Simulation summary

Crystal; Symmetry; Case; Functional; Result; observed
KCd4As3; R-3m; (0001) surface, ending in half a plane of K over As; r2SCAN+rVV10; mean in-plane tensile surface stress -0.1 N/m; -
As₂Se₃; C2/m, No. 12; -; r2SCAN+rVV10; computed energy band gap 0.77 eV; As2Se3 (amorphous): optical gap 1.8 eV (bulk glass)
Sr₂CoSi₂O₇; P-42₁m, No. 113; (110) slab, half a plane of Co termination above 2 O; r2SCAN+U; Co magnetic moment (topmost sites, within atomic spheres) 2.55 μB; -
BaPt₂P₃; P2₁/c, No. 14; neutral Ba vacancy, Ba-rich; DFT-r2SCAN; ΔE_f 4.42 eV; -